At the transition-state theory on r2SCAN+rVV10 level, the reaction [C5H7O2]* + HfCl4 → Cl* + [C5H7O2]HfCl3* at a full inhibitor layer of acetylacetone (enol) (bound by Hacac + OH* → C5H7O2* + H2O; 3.3 per nm²) on amorphous HfO<sub>2</sub> surface bearing 6.7 OH groups per nm² (1.19 nm² cell, gas at 10 Pa) (remark: not checked against measurements; from a constrained structure, not a true saddle; in the adsorbed product the ligand only bridges to the surface; one patch of a glass that a learned potential made; the product can fall back, so it assumes a further step that takes 1 s; the top may be a constrained point on the way into the layer; with estimated vibrations) shows a log10 of the site-normalised net rate (s⁻¹) at 150 °C, parallel reactions not considered of 4.1, a log10 of the site-normalised net rate (s⁻¹) at 250 °C, parallel reactions not considered of 3.3 and a log10 of the site-normalised net rate (s⁻¹) at 350 °C, parallel reactions not considered of 0.7.
According to transition-state theory on rev-vdW-DF2//r2SCAN+rVV10, the reaction O-H* + MoF6 → O-MoF5* + HF at a full inhibitor layer of acetic acid (bound by AcOH + OH* → C2H3O2* + H2O; 5.4 per nm²) on amorphous Al2O3 with 7.2 OH per nm² (1.11 nm² cell, gas at 10 Pa) (remark: not checked against measurements; from a constrained structure, not a true saddle; its electronic state is in doubt; one patch of a glass that a learned potential made; the constraint may raise the top; the inhibitors move aside, over an unknown barrier; the reference layer relaxed to a lower form; the slab has a lower form; the true top may be higher; with estimated vibrations) has a log10 of the site-normalised net rate (s⁻¹) at 250 °C, parallel reactions not considered of -26.3, a log10 of the site-normalised net rate (s⁻¹) at 400 °C, parallel reactions not considered of -20.6 and a log10 of the site-normalised net rate (s⁻¹) at 550 °C, parallel reactions not considered of -17.0.
According to transition-state theory on r2SCAN+rVV10, the reaction Mn(EtCp)2 → Mn(EtCp)* + EtCp* (Mn(EtCp)2 = bis(ethylcyclopentadienyl)manganese) on bare Ru(0001) (1.01 nm² cell, gas at 10 Pa) (remark: this method missed its lab check on sticking probabilities; crowded by its periodic images; from a constrained structure, not a true saddle; the adsorbed molecule has a nearly broken bond; the gas's spin state is unsure; with estimated vibrations) has a log10 of the site-normalised net rate (s⁻¹) at 150 °C, parallel reactions not considered of 4.2, a log10 of the site-normalised net rate (s⁻¹) at 250 °C, parallel reactions not considered of 4.2, a log10 of the site-normalised net rate (s⁻¹) at 350 °C, parallel reactions not considered of 4.1 and a log10 of the site-normalised net rate (s⁻¹) at 450 °C, parallel reactions not considered of 4.1.
According to transition-state theory on r2SCAN+rVV10, the reaction Ru(tmm)(CO)3 → Ru(tmm)(CO)2* + CO* (Ru(tmm)(CO)3 = tricarbonyl(trimethylenemethane)ruthenium) at a full inhibitor layer of phenylphosphonic acid (bound by PhPO3H2 → PC6H6O3* + ½ H2; 4.5 per nm²) on clean TiN(100) surface (1.78 nm² cell, gas at 10 Pa) (remark: not checked against measurements; from a constrained structure, not a true saddle; its electronic state is in doubt; the final products' energy is unknown; with estimated vibrations) has a log10 of the site-normalised net rate (s⁻¹) at 150 °C, parallel reactions not considered of -48.0, a log10 of the site-normalised net rate (s⁻¹) at 250 °C, parallel reactions not considered of -39.2 and a log10 of the site-normalised net rate (s⁻¹) at 350 °C, parallel reactions not considered of -33.3.
According to transition-state theory on optB88-vdW//r2SCAN+rVV10, the reaction [C2H3O2]* + Hf(OiPr)4 → OiPr* + [C2H3O2]Hf(OiPr)3* (Hf(OiPr)4 = tetraisopropoxohafnium) at a full inhibitor layer of acetic acid (bound by AcOH → C2H3O2* + ½ H2; 6.7 per nm²) on bare Cu(111) surface (1.48 nm² cell, gas at 10 Pa) (remark: not checked against measurements; a lower path may exist; a product has no bond to the surface, and might desorb; with estimated vibrations) has a log10 of the site-normalised net rate (s⁻¹) at 150 °C, parallel reactions not considered of -26.2, a log10 of the site-normalised net rate (s⁻¹) at 250 °C, parallel reactions not considered of -22.0 and a log10 of the site-normalised net rate (s⁻¹) at 350 °C, parallel reactions not considered of -19.1.
At the transition-state theory on HSE06-D3(BJ)//r2SCAN+rVV10 level, the reaction Mo(CO)2(NO)* + H2 → Mo(CO)(NO)(H2)* + CO on amorphous TiO2 with 4.1 OH per nm², carrying the product of O-H* + Mo(MeCp)(CO)2(NO) → O-Mo(CO)2(NO)* + MeCpH (1.46 nm² cell, gas at 10 Pa) (remark: not checked against measurements; one patch of a glass that a learned potential made; with estimated vibrations) shows a log10 of the site-normalised net rate (s⁻¹) at 150 °C, parallel reactions not considered of -17.8, a log10 of the site-normalised net rate (s⁻¹) at 250 °C, parallel reactions not considered of -14.0, a log10 of the site-normalised net rate (s⁻¹) at 350 °C, parallel reactions not considered of -11.3 and a log10 of the site-normalised net rate (s⁻¹) at 450 °C, parallel reactions not considered of -9.4.
According to transition-state theory on optB88-vdW//r2SCAN+rVV10, the reaction MoO2Cl2 → MoO2Cl2* (between the inhibitors) at a full inhibitor layer of 1-octanethiol (bound by OctSH → C8H17S* + ½ H2; 5.9 per nm²), less one molecule per cell, on bare Mo(110) (1.54 nm² cell, gas at 10 Pa) (remark: not checked against measurements; from a constrained structure, not a true saddle; the reference layer relaxed to a lower form; the top may be a constrained point on the way into the layer; with estimated vibrations) has a log10 of the site-normalised net rate (s⁻¹) at 250 °C, parallel reactions not considered of 1.5, a log10 of the site-normalised net rate (s⁻¹) at 400 °C, parallel reactions not considered of 1.1 and a log10 of the site-normalised net rate (s⁻¹) at 550 °C, parallel reactions not considered of 0.8.
At the transition-state theory on rev-vdW-DF2//r2SCAN+rVV10 level, the reaction F* + Hf(MeCp)2Me(OMe) → OMe* + Hf(MeCp)2MeF (Hf(MeCp)2Me(OMe) = methoxo(methyl)bis(methylcyclopentadienyl)hafnium) on amorphous SiO<sub>2</sub> slab terminated by 4.1 F per nm² (1.45 nm² cell, gas at 10 Pa) (remark: this method missed its lab check on sticking probabilities; a higher saddle may lie on the way; an unconfirmed saddle; from a constrained structure, not a true saddle; one patch of a glass that a learned potential made; the adsorbed molecule has a nearly broken bond; the slab has a lower form) shows a log10 of the site-normalised net rate (s⁻¹) at 150 °C, parallel reactions not considered of -6.0, a log10 of the site-normalised net rate (s⁻¹) at 250 °C, parallel reactions not considered of -5.8, a log10 of the site-normalised net rate (s⁻¹) at 350 °C, parallel reactions not considered of -5.6 and a log10 of the site-normalised net rate (s⁻¹) at 450 °C, parallel reactions not considered of -5.4.